1. hydroxylated α-Al2O3(0001), with 5.1 terminal OH and 5.1 bridging OH per nm², Hf atom (in C9H24HfN3; bonded to 3 N, and to O of the surface) of the adsorbed product of the step O-H* + Hf(NEtMe)4 → O-Hf(NEtMe)3* + HNEtMe, coverage 0.73 per nm²: r²SCAN+rVV10 (remark: the product may have lower forms) minimum Hf–N bond length 2.02 Å, max. Hf-N bond distance 2.05 Å, Hf–O bond length to the surface 1.95 Å, height h above the top non-H atom of the adsorbate-free slab 1.9 Å